Compound  Space group  Functional  Result
At1 Br2 Gd1  C2/m, no. 12  r2SCAN+rVV10  layer thickness between outermost nuclei 3.72 Å; layer spacing in the crystal 6.67 Å; shortest contact between layers 3.93 Å
CuP10  P-1  r2SCAN+rVV10  layer thickness between outermost nuclei 7.68 Å; layer spacing in the crystal 9.58 Å; shortest contact between layers 3.16 Å
AuNb2S4  P3m1  r2SCAN+rVV10  layer thickness between outermost nuclei 10.28 Å; layer strain when freed 0.0 %; layer spacing in the crystal 13.31 Å; shortest contact between layers 3.58 Å
Nb2SiSe4  P21/c  r2SCAN+rVV10  layer thickness between outermost nuclei 3.40 Å; layer strain when freed 0.0 %; layer spacing in the crystal 6.53 Å; shortest contact between layers 3.64 Å